Computed values

| formula | symmetry | system | method | remark | result |
|---|---|---|---|---|---|
| 4H-SiC | P6₃mc | Siᵢ, 4H polytype, charge state 0, point group Cs | RPBE at r2SCAN's lattice | further local modes may be missing | bond length Si-C (the shortest at the defect) 1.778 Å |
| amorphous SiO₂ slab bearing 4.1 surface Si-CH₃ groups per nm² | - | reaction Mo(CO)6 → Mo(CO)5* + CO, 1.45 nm² supercell, gas pressure 10 Pa | transition-state theory on rev-vdW-DF2//r2SCAN+rVV10 | this method missed its lab check on sticking probabilities; may include the release of crowding strain; one patch of a glass that a learned potential made; the slab may have a lower form | Arrhenius activation energy of the reaction from the adsorbed state (250 °C) 1.34 eV; log10 of the rate constant of the reaction from the adsorbed state in s⁻¹ (250 °C) 0.8; log10 of the reverse rate constant in s⁻¹ (250 °C) 9.4; log10 of the reaction probability per collision (250 °C) -12.6 |
| surface obtained from clean α-Al₂O₃(0001) by exchanging 0.7 O/nm² for 2 Cl apiece | - | periodic surface cell, 1.37 nm² in area | HSE06//r2SCAN+rVV10 | - | shift of the vacuum level from the unmodified surface (against the potential deep in the slab) 1.28 eV |
| surface-bound AlF on the mixed Al/Co-terminated (110) plane of CoAl | - | slab area 0.91 × 10⁻¹⁴ cm² per cell | r2SCAN+rVV10//rev-vdW-DF2 | not checked against measurements; the slab's lower magnetic state isn't used | mean adsorption energy per adsorbate (negative if bound) (1.1 per nm²) -3.38 eV; mean adsorption energy per adsorbate (negative if bound) (6.6 per nm²) -3.57 eV; mean adsorption energy per adsorbate (negative if bound) (8.8 per nm²) -3.57 eV; mean adsorption energy per adsorbate (negative if bound) (9.9 per nm²) -3.46 eV; mean adsorption energy per adsorbate (negative if bound) (11.0 per nm²) -3.33 eV; mean adsorption energy per adsorbate (negative if bound) (12.1 per nm²) -3.17 eV |
| elementary step *MoO₂Cl → *MoO₂ + *Cl on tetragonal-phase MoSi₂(110) with mixed Mo/Si termination | - | - | r2SCAN+rVV10//rev-vdW-DF2 | the same calculation in rev-vdW-DF2 missed its lab check; the barrier may be too low, as DFT didn't follow the whole path; the saddle is mainly another motion than the bond's breaking | activation barrier from the adsorbed reactant 0.91 eV |
| D88 Zr₅Si₃ | - | structure optimized with r2SCAN | r2SCAN with spin–orbit coupling | - | mean Fermi velocity 4.14 ×10⁵ m/s |
| amorphous HfO2 with 6.7 OH per nm² | - | reaction Hf(NMe2)4 → HfC8H24N4(H)* (in which the surface's O-H bond parts, with what it took from the surface in brackets; Hf(NMe2)4 = tetrakis(dimethylamido)hafnium) at a full inhibitor layer of aniline (bound by aniline + OH* → C6H6N* + H2O; 4.2 per nm²), less one molecule per cell,, 1.19 nm² cell, gas at 10 Pa | transition-state theory on r2SCAN+rVV10 | not checked against measurements; from a constrained structure, not a true saddle; one patch of a glass that a learned potential made; the product can fall back, so it assumes a further step that takes 1 s; with estimated vibrations | log10 of the net rate per site in s⁻¹, ignoring competing reactions (150 °C) -6.9; log10 of the net rate per site in s⁻¹, ignoring competing reactions (250 °C) -9.6; log10 of the net rate per site in s⁻¹, ignoring competing reactions (350 °C) -11.4 |
| the reaction Ir(cyclo[C(CHCH3)CHCHCHCH])* → Ir* + cyclo[C(CHCH3)CHCHCHCH]* on Si-terminated IrSi(011) (axes b < a < c) | - | - | r2SCAN+rVV10//rev-vdW-DF2 | this method puts whole depositions too far uphill | reaction energy (each species adsorbed separately) 1.69 eV |
| decomposition of chemisorbed or physisorbed TiF₄ to surface-bound TiF₃ and F on N/Ti-terminated TiN(100) | - | - | optB88-vdW//rev-vdW-DF2 | this method puts whole depositions too far uphill | reaction energy (each species adsorbed separately) 1.21 eV |
| the gas-phase dissociative electron attachment e⁻ + GeH(OMe)3 → GeH(OMe)2 + OCH3⁻ | - | - | r2SCAN-D4//ωB97X-D3(BJ) | not checked against measurements | thermochemical threshold energy at 0 K 2.18 eV |
| asymmetric 48.9° grain boundary (1 -4 0)/(-10 -2 7) (Σ51) in fcc Al | - | - | r2SCAN meta-GGA | not checked against measurements | grain boundary energy 0.68 J/m² |
| the gas-phase dissociative ionization e⁻ + InMeI2 → InI2 + CH3⁺ + 2 e⁻ | - | - | ωB97M-V//ωB97X-D3(BJ) | not checked against measurements | thermochemical threshold energy at 0 K 12.28 eV |
| Ru(0001) (clean surface) | - | inhibitor layer of isopropanol (bound by iPrOH → C3H7O* + ½ H2), surface cell area 1.57 nm², 0.6 molecules nm⁻² | r2SCAN+rVV10 | - | work function 4.63 eV |
| Al3Sc | Pm-3m | dissolved Co, rich limits set by the pure elements or spontaneous vacancies, ignoring other compounds | r2SCAN meta-GGA | this method missed its lab check | equilibrium activation energy of diffusion by Al vacancies, from its most stable site (Al-rich) 2.94 eV; equilibrium activation energy of diffusion by Al vacancies, from its most stable site (Sc-rich) 2.28 eV |
| solid Al2(C2H6NO)2(Et)4 (C2H6NO has SMILES NCC[O-]) | - | molecular crystal, space group P21/c, 2 formula units per primitive cell | PBE0-D4//rev-vdW-DF2 | the same calculation in rev-vdW-DF2 missed its lab check on differences between like compounds; melting and decomposition are ignored; this method overstates metal-organics' vapor pressures, on average over tenfold | log10 of the vapor pressure in Pa (25 °C) -4.2; log10 of the vapor pressure in Pa (150 °C) 2.5; log10 of the vapor pressure in Pa (200 °C) 4.2; log10 of the vapor pressure in Pa (250 °C) 5.5; sublimation temperature at a vapor pressure of 1 Torr 413 K |
| cyclo[CH(O)CH₂CHCHCHCH₂CH₂CH]* → cyclo[CH₂CH₂CHCHCH₂CHCHCH]* + O* on Cu(111) | - | - | rev-vdW-DF2 | not checked against measurements | reaction energy (each species adsorbed separately) -0.11 eV |
| TiSi | Pnma | freestanding 0.5-nm-thick (001)-oriented thin film, 8 layers of atoms, each face ending in silicon and titanium, cut 1.13 Å above the Si/Ti layer beneath | RPBE on rescaled r2SCAN geometries | not checked against measurements | excess energy over the bulk crystal (0 K) 0.630 eV/atom; excess energy per nominal surface area (0 K) 1.67 J/m² |
| amorphous In-Ga-Zn oxide (In:Ga:Zn = 4:1:1) | - | O vacancy (charge +1; the missing O was bonded to 1 In, 1 Ga and 2 Zn; nearest metals Ga at 1.8 Å, In at 2.3 Å, Zn at 2.3 Å, Zn at 2.5 Å and Zn at 3.4 Å) | HSE06 on r2SCAN geometries | not checked against measurements; a learned potential made the glass; it may ionize in a larger cell; this form is never the stable one in HSE06 | standard deviation of the whole ESR pattern from In, Ga and H hyperfine splittings 69.5 mT; standard deviation of the whole ESR pattern from In, Ga and H hyperfine splittings (without the nucleus that adds most) 31.1 mT; participation ratio of the spin (as a share of a cell of about 170 atoms) 0.039 |
| NH₃-facilitated water attack on cluster-modeled InAs (In(OH)₂(H₂O)-AsH₂) with In-As bond rupture in an aqueous medium | - | 3 extra explicit H2O, [etchant] = 1 M, incoming ligand coordinates to the metal first | PBE0-D3(BJ)/SMD//B3LYP-D4 | this method missed its lab check; the metal has fewer neighbors than in many solids, so may react far more easily than its film; the metal may hold too few waters; ωB97M-V's barriers on metals are below measured ones | Gibbs energy barrier at 25 °C (largest rise from the reactants or any minimum reached first) 106.5 kJ/mol; log10 of the Eyring rate per bond in s⁻¹ (25 °C, 1 mol/L of etchant) -5.9 |
| O₃* → O₂* + O* on Ni(111) | - | - | r2SCAN+rVV10//rev-vdW-DF2 | the same calculation in rev-vdW-DF2 missed its lab check; it probably has a faster way to split; no saddle, as the path falls straight to the products | energy of the proposed path's top relative to the gas-phase reactant -3.02 eV |
| cleavage of the free Zr(SH) cation into Zr⁺ and a neutral SH fragment | - | - | ωB97M-V//ωB97X-D3(BJ) | not checked against measurements; an atom's spin-orbit lowering may be too small | dissociation energy at 0 K 3.67 eV |
| bare Co(0001) slab | - | Mo atom (in Cl3Mo; bonded to 3 Cl, and to 2 Co of the surface) of the adsorbed product of the step MoCl4* → MoCl3* + Cl* (earlier: MoCl5 dissociates at its bond to Cl), areal coverage of 1.19 per square nanometer | RPBE ΔSCF on r2SCAN+rVV10 geometries | its lab check passed, but had no case like this; its calibration, in a metal, may not carry over; the product may have lower forms; about the mean of a spin-split line; less sure for a transition metal in a compound | core-level Mo 3d5/2 binding energy (from the Fermi level, calibrated to one measured line) 228.38 eV |
| CoSi | P2₁3 | germanium atoms randomly occupying silicon lattice sites, concentration 24% on the silicon sublattice, 12.0 per 100 sites overall | DFT (PBEsol) | - | density 7.45 g/cm³; volume change from the perfect crystal with as many sites (uncertain by 0.5 points or more) 3.2 % |
| surface reaction CHCHCH_ads → C₂H₂_ads + CH_ads over Mo(110) | - | - | harmonic transition-state theory on r2SCAN+rVV10//rev-vdW-DF2 | the same calculation in rev-vdW-DF2 missed its lab check on barriers | log10 of the forward rate constant in s⁻¹ (200 °C) 11.5; log10 of the forward rate constant in s⁻¹ (300 °C) 11.8; log10 of the forward rate constant in s⁻¹ (400 °C) 11.9; log10 of the backward rate constant in s⁻¹ (300 °C, per site at unit coverages) -0.2 |